First-principles data

Task: estimate the DFT-LDA result for the tetragonal (P42/nmc) phase of Hf0.5Zr0.5O2 with cation-site Y on 3.12% of cation sites and anion-site F on 1.56% of anion sites (stress-free, Zr16Hf15YO63F SQS supercell, one configuration) (remark: not checked against measurements).
Answer: short lattice constant of the pseudocubic cell 5.027 Å, intermediate pseudocubic lattice constant 5.029 Å and longest pseudocubic lattice parameter 5.113 Å

Task: estimate the rev-vdW-DF2 result for the reaction Ru(acac)2(CO)2* → Ru(acac)2(CO)* + CO* on Ru(0001) precovered with 7.5 O per nm² (1.59 nm² cell, acac: acetylacetonate) (remark: this method missed its lab check on clean surfaces' barriers).
Answer: barrier height from the adsorbed reactant to the transition state 0.37 eV and ΔΔE_TS (covered − clean, each vs. gas phase) 1.19 eV

Task: estimate the r2SCAN+rVV10 result for the reaction SiHCl3(g) → SiCl3* + H* (dissociative adsorption) at facing atoms of two dimer rows (bare Si and bare Si) on clean Si(001)-(2×1) surface (lateral cell size 2.36 nm²) (remark: a bare dimer is flat rather than buckled in some state).
Answer: Δμ⊥ per cell (TS minus unreacted surface, positive toward vacuum) -0.32 e Å, Hirshfeld net atomic charge of the reacting hydrogen in the activated complex -0.09 e and dipole change Δp along the outward normal, adsorbed products vs. surface before the step -0.04 e Å

Q: What does LAK ΔSCF on r2SCAN geometries give for a Mo atom (bonded to 1 Si at 2.47 Å and 12 Mo at 2.62 to 3.15 Å; bonded to the added Si; 2.3 Å into the electrode from the electrode's outer plane) at Si on Mo's site (0.4 Å into the electrode from the electrode's outer plane) in a stack of sandwich of m-phase HfO2(010) between molybdenum (110) slabs (oxygen content raised by 5.6 atoms per nm²) (remark: atoms' shifts narrowly missed their lab check; one small model of the interface; includes a wider rearrangement of the stack)?
A: The Mo 3d5/2 CEBE (zero at EF, scale calibrated to one measured line) is 228.00 eV and the Mo 3d binding energy shift with respect to the average peak position within the electrode without the defect is -0.18 eV.

Q: What does r2SCAN with half a core hole give for an O atom (neighbours Zn at 1.90 Å (which has 4 O), Zn at 1.94 Å (4 O), Zn at 1.98 Å (4 O), Zn at 1.98 Å (4 O)) in amorphous oxide of In and Zn in the atomic ratio 1:2 (pristine, quenched model 5, 1 eV broadening, energies calibrated against the measured ZnO peak) (remark: not checked against measurements; a learned potential made the glass)?
A: The maximum cross section σ_max of the sole O K-edge absorption peak is 1.45 Mb.

Task: estimate the rev-vdW-DF2 result for the surface step cyclo-CH2CH2CH2CH2CH* → cyclo-CH2CH2CH2CHCH* + H* on θ-CuAl2(101) (Al/Cu termination) (remark: not checked against measurements).
Answer: reaction energy for separately adsorbed reactants and products 0.57 eV

Task: estimate the hybrid DFT (HSE06) result for the complex formed by a sulfur atom occupying an oxygen lattice site and a sulfur atom occupying an oxygen lattice site in baddeleyite-type HfO2 (charge +1, spin 1/2, on the O site with 3 Hf at a mean 2.08 Å and the O site with 3 Hf at a mean 2.08 Å, about C1 symmetry, nucleus: Hf with 6 O at 2.04 to 2.26 Å and 1 S at 2.60 Å, 2.6 Å from the atom with the most spin) (remark: this charge is never the stable one; the isotropic part lacks core polarization).
Answer: Hf-177 isotropic HFCC -6.73 MHz and ¹⁷⁷Hf anisotropic hyperfine parameter b (A∥ = a + 2b) -0.31 MHz

Task: estimate the r2SCAN+rVV10 result for the oxygen dangling bond (two aluminum neighbors) with added hydrogen close to the interface of amorphous Al2O3 on single-layer WSe2 (within non-crystalline Al2O3, 1.5 Å from interface no. 1) (remark: one site in one model; this method missed its lab check).
Answer: r(O-H) at charge 0 0.960 Å, harmonic wavenumber of the O-H stretching vibration for charge state 0 3823 1/cm, anharmonic O-H stretch vibration wavenumber, q = 0 3647 1/cm, harmonic O–D stretching frequency, charge state 0 2783 1/cm and O-D stretch frequency including anharmonicity, defect charge 0 2690 1/cm

Q: What does DFT (PBEsol) give for HfO2 (polar orthorhombic, No. 29) doped with Sr and Nb on 3.12% and 6.25% of the cation sites respectively (mechanically free, single Hf29Nb2SrO64 SQS, monodomain, long axis as 1, polarization as 3, sign of P taken from the fluorite reference) (remark: not checked against measurements)?
A: The C11 is 369 GPa, the C22 is 383 GPa, the C33 is 370 GPa, the C23 is 128 GPa, the C13 is 113 GPa and the C12 is 146 GPa.

Q: What does rev-vdW-DF2//r2SCAN+rVV10 give for the etch reaction LaF3(s) + PEt3(g) → LaF3(PEt3)(g) of bulk LaF3 (P-3c1) (remark: only r2SCAN+rVV10 has a lab check's verdict)?
A: The overall reaction energy per atom removed is 3.02 eV.

Task: estimate the RPBE//rev-vdW-DF2 result for SiCl2CH3(ads) → SiClCH3(ads) + Cl(ads) on HfSi(210) (Si termination, b < c < a setting) (remark: not checked against measurements).
Answer: reaction energy for separately adsorbed reactants and products -0.36 eV

Q: What does DFT (PBEsol) give for the band of the antisymmetric N-C stretch of CH3 bonded to N (mixed with the rock of CH3 bonded to N; the higher in wavenumber of 2 such; 4 modes per cell) at the reacting site after the step Hf(NMe2)4 → Hf(NMe2)3* + NMe2* on pristine Ge(100) in the p(2×2) asymmetric-dimer structure (A_cell = 1.3 nm²) (remark: not checked against measurements; another conformer than in r2SCAN+rVV10; the product may have lower forms; rough, from few k-points)?
A: The IIR per cell (in-plane, x + y) is 410 km/mol.

Q: What does hybrid DFT (HSE06) give for interstitial H near the interface of amorphous HfO2 on amorphous SiO2 (3.4 Å into the amorphous SiO2 from interface 1, bonded to 1 O at charge +1, bonded to 1 Si at charge -1) (remark: one site in one model; this method missed its lab check)?
A: The Fermi contact coupling of 1H at the atom carrying the most spin, charge state 0 is 1285.1 MHz.

Task: estimate the r2SCAN+rVV10//rev-vdW-DF2 result for the CHCHCCHCCH + O → CHCCHCCHC + OH reaction with all species adsorbed on Rh(100) (remark: the same calculation in rev-vdW-DF2 missed its lab check).
Answer: ETS − EIS, with the reactants adsorbed separately as the initial state 1.27 eV

Q: What does B3LYP-D4/C-PCM with no outer waters give for [TeO2(HO2)2(OH)2]²⁻(aq) (octahedral, singlet, ligand bound by 2 O, protonated at O ×2; ligand, in any protonation state: peroxide)?
A: The r(O–H) for the most positive H is 0.973 Å, the zero-point energy (ZPE) is 169.9 kJ mol⁻¹ and the Te coordination number is 6.

Task: estimate the RPBE on r2SCAN geometries result for cobalt diffusion by exchange with a vacancy in HfB2 (P6/mmm, no. 191) (substitutional on the Hf site, paired with a Hf vacancy, chemical potentials limited by the elemental phases or spontaneous vacancy formation, competing compounds neglected) (remark: the same calculation in r2SCAN missed its lab check; may not be converged with the cell's size; an upper bound; diffusion in real samples may be far faster).
Answer: activation energy of diffusion with equilibrium vacancies, Hf-rich 8.80 eV and activation energy of diffusion with equilibrium vacancies, B-rich 5.87 eV

Task: estimate the DFT (r2SCAN) result for rhombohedral (R3m) InGaZnO4 in which 6.25% of the Ga is replaced by B ([B] = 7.7×10²⁰ cm⁻³) (crystalline, Ga and Zn in distinct layers, ordered neutral dopants, lattice constants fixed at pristine r2SCAN values, dopant site symmetry m, SOC neglected) (remark: not checked against measurements).
Answer: dopant scattering strength for electrons 1.09 eV from the band edge at scattering vector 0.60 Å⁻¹, as rms matrix element times cell volume 22 eV Å³

Task: estimate the HSE06 ΔSCF on r2SCAN+rVV10 geometries result for an N atom (bonded to 2 C and Ta, and to Zr of the surface; one of 2 alike) of intact adsorbed Ta(NMe2)5 on bare (-111) surface of monoclinic ZrO2 (areal coverage of 0.75 per square nanometer) (remark: its lab check passed, but had no case like this; partly dissociated, with a bond stretched by over 18%).
Answer: N 1s BE (vs. E_vac of the adsorbate-free surface, one-point calibration to experiment) 402.73 eV

Task: estimate the DFT (r2SCAN) result for an In atom (bonded to 5 O; 3.86 Å from the defect) at an O vacancy holding one H (charge +1; as H on metal; the missing O was bonded to 2 In, 1 Ga and 1 Zn; nearest metals In at 2.0 Å, In at 2.1 Å, Ga at 2.7 Å, Zn at 2.9 Å and Zn at 3.0 Å) in amorphous mixed oxide of indium, gallium and zinc in the atomic proportions 3:2:1 (remark: not checked against measurements; a learned potential made the glass; without the cell's charged background, about 0.2 eV higher per unit of positive charge; with the core hole its sign may differ).
Answer: initial-state In 1s binding energy relative to the average for indium in the defect-free film 0.32 eV and defect-induced initial-state shift in the In 1s binding energy of the same atom -0.10 eV

Q: What does rev-vdW-DF2 give for the elementary step CH3OH* → CH2OH* + H* on Cl-covered Ir(111) with 7.8 preadsorbed Cl atoms per nm² (lateral cell area: 1.03 nm²) (remark: not checked against measurements; the layer rearranges into a higher form than its reference, and a lower one may exist; the search may have missed a lower arrangement of the layer)?
A: The reaction energy for separately adsorbed reactants and products is 0.51 eV.

Task: estimate the hybrid DFT (HSE06) result for Ge on Y's site next to Zr on Y's site in cubic Y2O3 (Ia-3) (charge +1, spin 1/2, on the Y site with 6 O at a mean 2.28 Å and the Y site with 6 O at a mean 2.28 Å, about C1 symmetry, nucleus: Ge with 3 O at 1.84 to 1.90 Å, part of the defect and with the most spin) (remark: this charge is never the stable one).
Answer: ⁷³Ge quadrupolar coupling constant -18.3 MHz, electric field gradient asymmetry parameter 0.28, spin density integrated over the atom's Voronoi cell 0.481 electrons, site-projected net spin of s character (PAW sphere) 0.238 electrons, atomic p spin population ρp (PAW sphere) 0.132 electrons and Nd↑ − Nd↓ in the atom's PAW sphere 0.004 electrons

Q: What does G0W0@r2SCAN + r2SCAN relaxation energies give for a platinum atom occupying a barium lattice site in rhombohedral BaTiO3 (R3m, no. 160) (remark: spin-orbit coupling matters here, and is left out; less sure for a partly filled d or f shell; a charge may not be stable; the host's gap is unsure; not converged with the cell's size; not checked against measurements)?
A: The transition level ε(2+/+) measured from the VBM is 1.36 eV and the transition level ε(+/0) measured from the VBM is 1.60 eV.

Q: What does hybrid DFT (HSE06) give for a nickel atom occupying an aluminum lattice site in w-AlN (charge -2, spin 1/2, about Cs symmetry, nucleus: Al with 4 N at 1.82 to 1.93 Å, 3.05 Å from the atom with the most spin) (remark: the isotropic part lacks core polarization)?
A: The principal ²⁷Al hyperfine coupling of smallest magnitude is -0.93 MHz, the intermediate-magnitude principal component of A(²⁷Al) is -3.32 MHz and the aluminum-27 A-tensor principal value with the largest magnitude is -3.38 MHz.

Q: What does RPBE + harmonic transition-state theory on rescaled r2SCAN geometries and vibrations give for phosphorus hopping between interstitial positions in RhSi (Pnma, no. 62) (kick-out configuration with P in place of Si at the energy minimum, transport along the fastest axis [010]) (remark: not checked against measurements; the lowest interstitial has a host atom off its site, which may take a high barrier to reach; in the undisturbed crystal it would dissolve less, bind to vacancies more strongly and perhaps move faster; one saddle of the network is mostly a move of host atoms, with an assumed prefactor; one hop wasn't confirmed by a DFT saddle, so a barrier may be higher; most of the impurity would be trapped at vacancies, so a measured diffusivity would be lower; reaching this path from the most stable site may cost more)?
A: The common logarithm of the diffusion constant in m² s⁻¹ at 100 °C is -18.6, the common logarithm of the diffusion constant in m² s⁻¹ at 400 °C is -13.6, the common logarithm of the diffusion constant in m² s⁻¹ at 800 °C is -11.4, the diffusion Ea (local Arrhenius slope, 400 °C) is 0.81 eV and the common logarithm of the diffusion frequency factor D₀ in m²/s at 400 °C is -7.6.